Simulation summary

Mn substituting for Ge at an undissociated screw dislocation in cubic Ge in Fd-3m, cubic (Burgers vector 1/2⟨110⟩, line along ⟨110⟩, core structure: glide set, reconstructed with a double period, one defect per 16.1 Å of line) was studied in HSE06 on r²SCAN geometries (remark: not checked against measurements; an electronic state is unsure), where its stable q (core site, EF 48% of the way from VBM to CBM) equals -1 e, its lowest-formation-energy charge state in the bulk crystal, EF − EV = 48% of Eg equals -2 e, its Fermi level above the bulk VBM at which the defect at the core changes between charge states 0 and -1 equals 0.23 eV, its charge transition level ε(+1/0) in the bulk, relative to the VBM equals 0.00 eV, its charge transition level ε(0/-1) in the bulk, relative to the VBM equals 0.16 eV and its charge transition level ε(-1/-2) in the bulk, relative to the VBM equals 0.33 eV.

Within HSE06 on r²SCAN geometries, Tl dopant at an Si lattice site, 1/2⟨110⟩{001} Lomer edge dislocation, in cubic Si in Fd-3m, cubic (Burgers vector 1/2⟨110⟩, line along ⟨110⟩, glide plane (001), core structure: 5/7 ring, one defect per 15.4 Å of line) (remark: not checked against measurements; the crystal between the cell's cores is strongly sheared) is found to have a stable q (core site, EF − EV = Eg/2) of -1 e, a most stable charge state in the bulk with the Fermi level at mid-gap of -1 e and a charge transition level ε(0/-1) in the bulk, relative to the VBM of 0.20 eV.

Within HSE06 on r²SCAN geometries, interstitial Zn at the Ga core of the vacancy-type Frank partial dislocation in cubic GaAs in F-43m, cubic (partial with b = 1/3⟨111⟩ bounding a (111) stacking fault, ξ ∥ ⟨110⟩, lowest-energy core of those found, 1 defect per 16.0 Å of line length) (remark: not checked against measurements) is found to have a stable q (core site, EF − EV = Eg/2) of 0.00 e, a most stable charge state in the bulk with the Fermi level at mid-gap of 2 e, a Fermi level above the bulk VBM at which the defect at the core changes between charge states +2 and 0 of 0.26 eV and a charge transition level ε(+2/0) in the bulk, relative to the VBM of 0.78 eV.

an extra Rh atom in densified amorphous SiO2 (EF halfway between the valence and conduction band edges) was studied in HSE06 on r²SCAN geometries (remark: not checked against measurements; the glass is a bond-switching model), where its lowest-energy charge state equals 1 e.

V on Si's site at the Si core of the basal 90° Shockley partial in SiC in P63mc (4H polytype, Burgers vector 1/3⟨1-100⟩, line along ⟨11-20⟩, glide plane (0001), core structure: glide set, with the single-period reconstruction, one defect per 12.3 Å of line) was studied in HSE06 on r²SCAN geometries (remark: not checked against measurements), where its stable q (core site, EF − EV = Eg/2) equals 0.00 e, its most stable charge state in the bulk with the Fermi level at mid-gap equals 0.00 e, its Fermi level above the bulk VBM at which the defect at the core changes between charge states +2 and 0 equals 0.99 eV, its Fermi level above the bulk VBM at which the defect at the core changes between charge states 0 and -1 equals 1.97 eV, its charge transition level ε(+1/0) in the bulk, relative to the VBM equals 1.05 eV and its charge transition level ε(0/-1) in the bulk, relative to the VBM equals 1.96 eV.